DFT results

With harmonic transition-state theory on r2SCAN+rVV10//rev-vdW-DF2, we obtain for the reaction Mo(PhEt)2* → Mo(PhEt)* + PhEt* on Mo(110) precovered with 1.1 PhEt per nm² (1.75 nm² cell, PhEt: ethylbenzene) (remark: the same calculation in rev-vdW-DF2 missed its lab check on clean surfaces' barriers; only an estimate, as no saddle converged; may be too fast, as any rise to the separated fragments isn't counted) a log10 of the forward rate constant in s⁻¹ at 200 °C of 3.1, a log10 of the forward rate constant in s⁻¹ at 300 °C of 4.6 and a log10 of the forward rate constant in s⁻¹ at 400 °C of 5.7.

With harmonic transition-state theory on rev-vdW-DF2, we obtain for CHCCHCC(ads) → CHCCHC(ads) + C(ads) on Ir(100) (remark: this method missed its lab check on barriers) a log10 of the forward rate constant in s⁻¹ at 200 °C of 1.1, a log10 of the forward rate constant in s⁻¹ at 300 °C of 3.2, a log10 of the forward rate constant in s⁻¹ at 400 °C of 4.7 and a log10 of the backward rate constant in site⁻¹ s⁻¹ at 300 °C and unit coverages of -3.0.

With harmonic transition-state theory on r2SCAN+rVV10//rev-vdW-DF2, we obtain for the reaction Ru(Me-amd)2(CO)2* → Ru(CH3NC(CH3)NCH2)(Me-amd)(CO)2* + H* on Ru(0001) precovered with 4.4 C2H5 per nm² (1.59 nm² cell, Me-amd: N,N'-dimethylacetamidinate) (remark: the same calculation in rev-vdW-DF2 missed its lab check on clean surfaces' barriers; the layer rearranges into a higher form than its reference, and a lower one may exist; the search may have missed a lower arrangement of the layer; may be too fast, as any rise to the separated fragments isn't counted) a log10 of the forward rate constant in s⁻¹ at 200 °C of 9.1, a log10 of the forward rate constant in s⁻¹ at 300 °C of 9.8, a log10 of the forward rate constant in s⁻¹ at 400 °C of 10.3 and a log10 of the probability of reaction per impinging gas molecule at 300 °C, provided the layer does not block it of 0.0.

Calculations on the reaction Rh(cod)(Cp)* → Rh(cod)* + (Cp)* on Rh(211) (cod: 1,5-cyclooctadiene) with harmonic transition-state theory on r2SCAN+rVV10//rev-vdW-DF2 (remark: the same calculation in rev-vdW-DF2 missed its lab check on barriers; an adsorbate's ring lies on the surface, and has nearly left its metal; the slab's lower magnetic state isn't used) yield a log10 of the forward rate constant in s⁻¹ at 200 °C of 10.2, a log10 of the forward rate constant in s⁻¹ at 300 °C of 10.7 and a log10 of the forward rate constant in s⁻¹ at 400 °C of 11.1.

With harmonic transition-state theory on rev-vdW-DF2, we obtain for SiHCl* → SiH* + Cl* on Co/Si-terminated CoSi$_{2}$(110) (remark: this method missed its lab check on barriers) a log10 of the forward rate constant in s⁻¹ at 200 °C of 9.8, a log10 of the forward rate constant in s⁻¹ at 300 °C of 10.3, a log10 of the forward rate constant in s⁻¹ at 400 °C of 10.6 and a log10 of the backward rate constant in site⁻¹ s⁻¹ at 300 °C and unit coverages of 7.1.